DFT results

Compound  Theory  Remark  Dissociation energy at 0 K [eV]
gas-phase dissociation SnMe3(CH2SiMe3)⁺ → SnMe3 + CH2SiMe3⁺ (rearranged)  ωB97M-V//ωB97X-D3(BJ)  not checked against measurements  1.11
the gas-phase dissociation GaCl2Br⁻ → GaClBr⁻ + Cl  ωB97M-V//ωB97X-D3(BJ)  not checked against measurements  2.89
SnFI⁺ → SnF⁺ + I (gas phase)  ωB97M-V//ωB97X-D3(BJ)  not checked against measurements  0.81
bond cleavage in isolated Pt(PF₃)₄⁻ giving Pt(PF₃)₃⁻ + PF₃  ωB97M-V//ωB97X-D3(BJ)  not checked against measurements  0.21
gas-phase dissociation HfCl(OEt)⁺ → HfCl⁺ + OEt  ωB97M-V//ωB97X-D3(BJ)  not checked against measurements; spin-contaminated; a structure keeps a stray imaginary mode  5.40
the gas-phase dissociation Co(allyl)(CO)⁺ → Co(CO) + allyl⁺  ωB97M-V//ωB97X-D3(BJ)  not checked against measurements; spin-contaminated  3.88
gas-phase dissociation Co2(CO)8⁺ (rearranged) → Co(CO)4⁺ + Co(CO)4  ωB97M-V//ωB97X-D3(BJ)  not checked against measurements; far from the other functionals; the double hybrid and the other functionals disagree; spin-contaminated; a ground state's spin is unsure  0.65
gas-phase dissociation VEtCl3⁺ → VEtCl2⁺ + Cl  ωB97M-V//ωB97X-D3(BJ)  not checked against measurements  2.80
the gas-phase dissociation GePhCl3⁺ → GePhCl2 + Cl⁺  ωB97M-V//ωB97X-D3(BJ)  not checked against measurements  7.54
gas-phase dissociation MoOCl(NEtMe)⁺ → MoO(NEtMe)⁺ + Cl  ωB97M-V//ωB97X-D3(BJ)  not checked against measurements  4.09
gas-phase dissociation MoO2Cl(OiPr)⁺ → MoO2Cl + OiPr⁺ (rearranged)  ωB97M-V//ωB97X-D3(BJ)  not checked against measurements; the ion is at best metastable  -0.47
MoOF₂⁻(g) → MoF₂(g) + O⁻(g)  ωB97M-V//ωB97X-D3(BJ)  not checked against measurements  6.90
bond cleavage in isolated Rh(O₂CH)₃⁻ giving Rh(O₂CH)₂⁻ + O₂CH  ωB97M-V//ωB97X-D3(BJ)  not checked against measurements  3.50
InF₃⁻(g) → InF₂(g) + F⁻(g)  ωB97M-V//ωB97X-D3(BJ)  not checked against measurements  3.49
gas-phase dissociation GeCp(OH)⁻ (rearranged) → Ge(OH) + Cp⁻  ωB97M-V//ωB97X-D3(BJ)  not checked against measurements  1.26
gas-phase dissociation GeHMeCl⁺ → GeMeCl⁺ + H  ωB97M-V//ωB97X-D3(BJ)  not checked against measurements  3.18
the gas-phase dissociation NiOF⁺ → NiO + F⁺  ωB97M-V//ωB97X-D3(BJ)  not checked against measurements; the double hybrid and the other functionals disagree; unsure, as CCSD(T) disagrees; a ground state's spin is unsure  10.48
the gas-phase dissociation SnH2(iPr)⁻ → SnH(iPr)⁻ + H  ωB97M-V//ωB97X-D3(BJ)  not checked against measurements  2.80
reaction HfO(OH)₂⁺(g) → HfO(OH)(g) + OH⁺(g)  ωB97M-V//ωB97X-D3(BJ)  not checked against measurements  9.11
GeHF₃⁻(g) → GeHF₂⁻(g) + F(g)  ωB97M-V//ωB97X-D3(BJ)  not checked against measurements  3.40
TiH₃⁻(g) → TiH₂(g) + H⁻(g)  ωB97M-V//ωB97X-D3(BJ)  not checked against measurements  2.97
gas-phase dissociation TaCl4(OSiH3)⁺ → TaCl4 + SiH3O⁺ (rearranged)  ωB97M-V//ωB97X-D3(BJ)  not checked against measurements  0.90
InOCl⁻(g) → InCl(g) + O⁻(g)  ωB97M-V//ωB97X-D3(BJ)  not checked against measurements  2.72
the gas-phase dissociation In(OSiH3)⁻ → In⁻ + SiH3O  ωB97M-V//ωB97X-D3(BJ)  not checked against measurements; an atom's spin-orbit lowering may be too small  4.46
VO₂F⁻(g) → VO₂(g) + F⁻(g)  ωB97M-V//ωB97X-D3(BJ)  not checked against measurements; unsure, as CCSD(T) disagrees  5.15
gas-phase dissociation ZrCl2(OEt)⁺ → ZrCl(OEt) + Cl⁺  ωB97M-V//ωB97X-D3(BJ)  not checked against measurements; a ground state's spin is unsure  11.33
reaction Ni(CO)₃⁺(g) → Ni(CO)₂(g) + CO⁺(g)  ωB97M-V//ωB97X-D3(BJ)  not checked against measurements; unsure, as CCSD(T) disagrees; the double hybrid and the other functionals disagree  7.93
gas-phase dissociation W(iPr)F5⁻ → W(iPr)F4 + F⁻  ωB97M-V//ωB97X-D3(BJ)  not checked against measurements  3.73
the gas-phase dissociation WF3Cl2⁻ → WF2Cl2⁻ + F  ωB97M-V//ωB97X-D3(BJ)  not checked against measurements  5.23
WHF⁻(g) → WF(g) + H⁻(g)  ωB97M-V//ωB97X-D3(BJ)  not checked against measurements; a ground state's spin is unsure  3.62
gas-phase dissociation GeMe3(CF3)⁺ → GeMe2(CF3) + CH3⁺  ωB97M-V//ωB97X-D3(BJ)  not checked against measurements  3.77
gas-phase dissociation Co(allyl)(CO)2⁺ → Co(CO)2 + allyl⁺  ωB97M-V//ωB97X-D3(BJ)  not checked against measurements; the double hybrid and the other functionals disagree  3.82